Computed values

| Crystal | System | Functional | Remark | Result |
|---|---|---|---|---|
| clean Ru(0001) surface | reaction HfCpCl3 → Hf(C5H5)Cl2* + Cl* (HfCpCl3 = trichloro(cyclopentadienyl)hafnium) at a full inhibitor layer of acetylacetone (enol) (bound by Hacac → C5H7O2* + ½ H2; 2.5 per nm²), less one molecule per cell,, 1.57 nm² surface unit cell | optB88-vdW//r2SCAN+rVV10 | not checked against measurements; an unconfirmed saddle; the inhibitors move aside, over an unknown barrier | transition-state energy (relative to the separated reactants) -0.96 eV; activation barrier (from the adsorbed state) 0.28 eV; shift of the transition-state energy by the inhibitor (inhibited less uninhibited surface, each at its best site) 1.33 eV |
| bare Mo(110) | reaction GaCl3 → GaCl2* + Cl* at a full inhibitor layer of (dimethylamino)trimethylsilane (bound by SiMe3(NMe2) → SiC5H14N* + ½ H2; 2.0 per nm²), 1.54 nm² cell | rev-vdW-DF2//r2SCAN+rVV10 | not checked against measurements; a lower path may exist; the inhibitors move aside, over an unknown barrier; the top may be a constrained point on the way into the layer | transition-state energy (relative to the separated reactants) -0.12 eV |
| Cu2O(100) with a bridging OH density of 5.6 nm⁻², as a model of the native oxide on Cu | reaction [C5H7O2]* + Ru(tmm)(CO)3 → [C5H7O2]Ru(tmm)(CO)2* + CO (Ru(tmm)(CO)3 = tricarbonyl(trimethylenemethane)ruthenium) at a full inhibitor layer of acetylacetone (enol) (bound by Hacac + OH* → C5H7O2* + H2O; 2.8 per nm²), less one molecule per cell,, 1.43 nm² surface unit cell | HSE06-D3(BJ)//r2SCAN+rVV10 | not checked against measurements; an unconfirmed saddle | transition-state energy (relative to the separated reactants) 1.67 eV; activation barrier (from the adsorbed state) 2.38 eV |
| amorphous Zn2SiO4 network | reaction Si-O + H2O → Si-OH + H-O of one molecule with one Si-O bond, at one typical 1.65 Å bond of the attacked SiO4 unit, leaving O shared by 1 Si and 2 Zn, its other bonds at 117° and 134° to this one | r2SCAN+rVV10 | barely checked against measurements; a learned potential made the glass; other bonds change too; probably about 0.2 eV too low, to judge by coupled cluster on molecules; the search is unsure in glasses with a metal; the highest of 2 saddles | transition-state energy (relative to the free gas and the empty glass) 1.49 eV |